Calculated properties

Crystal  Space group  Functional  Density of states N(E) averaged over approximately EF ± 0.2 eV [states/eV per atom]
monoclinic GaPdLa  C2/m  MS0  0.638